DFT results

| formula | space group | case | theory | remark | result |
|---|---|---|---|---|---|
| HfSiO4 | I41/amd | B on Si's site next to a vacancy of O, charge +2, spin 1/2, about Cs symmetry, nucleus: Si with 4 O at 1.62 to 1.63 Å, 3.34 Å from the atom with the most spin, mean of 2 alike | HSE06 | - | net spin on the atom (in its Voronoi cell) -0.001 electrons; net p spin on the atom (in its PAW sphere) -0.001 electrons |
| Ta substituting for Co at the coincidence interface of Si-terminated CoSi2(111) with Ta-terminated WC-type TaN(0001) | - | on the most loosely packed Co site, 0.86 nm²/solute, 7:12 matched surface cells, rotated 10.9°, TaN strained by -2.2%/-2.2% | r2SCAN | not checked against measurements; an idealized interface, with no sites tried inside the TaN | segregation energy from its most stable form, off the lattice sites beside an empty Co site, in bulk CoSi2 (negative if bound) -1.40 eV |
| bulk TiO2 crystal | P42/mnm | etch reaction TiO2(s) + 4 iPrOH(g) → Ti(OiPr)4(g) + 2 H2O(g) | rev-vdW-DF2//r2SCAN+rVV10 | only r2SCAN+rVV10 has a lab check's verdict | overall reaction energy per atom removed 0.48 eV |
| clean tantalum (110) surface | - | ordered monolayer of the alkyne C10H18 (R-C≡CH → RCC* + ½ H2, R = octyl), 2-molecule cell, 5.21 molecules/nm² | r2SCAN+rVV10 on rev-vdW-DF2 geometries | this kind of calculation missed its lab check; such changes were mostly too negative | change in work function on coating -0.99 eV |